At the DFT-r2SCAN level, Ga2Se2S (Cc) shows a bulk modulus of 36 GPa.

According to DFT-r2SCAN, PdCu6Ge (P-6m2) has a bulk modulus of 158 GPa.

At the DFT-r2SCAN level, NiTi4C2 (Cmcm, No. 63) shows a bulk modulus of 195 GPa.

According to DFT-r2SCAN, CoUGe (Pnma, No. 62) has a bulk modulus of 105 GPa.

At the DFT-r2SCAN level, TaAlO4 (Cmmm, No. 65) shows a bulk modulus of 238 GPa.

According to DFT-r2SCAN, ScY2CaAs4 (P2/m, No. 10) has a bulk modulus of 74 GPa.

According to DFT-r2SCAN, α-Pt12Si5 has a bulk modulus of 219 GPa.

According to DFT-r2SCAN, RuCr (Cmmm, No. 65) has a bulk modulus of 203 GPa.

According to DFT-r2SCAN, CuZrGe (P4/nmm, No. 129) has a bulk modulus of 144 GPa.

At the DFT-r2SCAN level, Mg2As2O7·2H2O (P21/c, No. 14) shows a bulk modulus of 60 GPa.

At the DFT-r2SCAN level, ordered ZnGa1.75Al0.25 (P-3m1, No. 164) shows a bulk modulus of 68 GPa.

At the r2SCAN+rVV10 level, Y4Sb2PS (P2/m, No. 10) shows a bulk modulus of 79 GPa.

At the DFT-r2SCAN level, PdLa2P2 (P63/mmc, No. 194) shows a bulk modulus of 94 GPa.

According to DFT-r2SCAN, Au8Zn (Immm) has a bulk modulus of 151 GPa.

At the DFT-r2SCAN level, La8Ga2Ge (C2/m) shows a bulk modulus of 39 GPa.

According to DFT-r2SCAN, ZnPtCa (P-62m, No. 189) has a bulk modulus of 84 GPa.

At the DFT-r2SCAN level, ZnPO3F (P-1, No. 2) shows a bulk modulus of 28 GPa.

According to DFT-r2SCAN, Ruddlesden–Popper Sn2Ba3O7 has a bulk modulus of 125 GPa.

According to r2SCAN+rVV10, CdH4P2O4 (C2/c, No. 15) has a bulk modulus of 25 GPa.

According to DFT-r2SCAN, IrRb3H6 (Fm-3m, No. 225) has a bulk modulus of 27 GPa.

According to DFT-r2SCAN, VWAs4 (Cm) has a bulk modulus of 139 GPa.

According to DFT-r2SCAN, FeWGe (F-43m, No. 216) has a bulk modulus of 235 GPa.

At the r2SCAN+U level, VCaO3 (P-1, No. 2) shows a bulk modulus of 136 GPa.

At the DFT-r2SCAN level, Al3CuRh2 (P4/mmm, No. 123) shows a bulk modulus of 185 GPa.

At the r2SCAN+rVV10 level, PuTlTe2 (R-3m, No. 166) shows a bulk modulus of 33 GPa.

According to DFT-r2SCAN, ZnCa2Ge2 (C2/m, No. 12) has a bulk modulus of 56 GPa.

At the DFT-r2SCAN level, V2AgS4 (C2/m, No. 12) shows a bulk modulus of 65 GPa.

At the r2SCAN+U level, V3O4F2 (P-1) shows a bulk modulus of 182 GPa.

At the DFT-r2SCAN level, Sr4Cu3Ga (Pmm2) shows a bulk modulus of 29 GPa.

At the DFT-r2SCAN level, SmZn12 (I4/mmm) shows a bulk modulus of 94 GPa.

According to r2SCAN+rVV10, ordered Mg0.5Hg0.5Te (P3m1, No. 156) has a bulk modulus of 40 GPa.

At the DFT-r2SCAN level, Pd3Ag (Pm-3m) shows a bulk modulus of 158 GPa.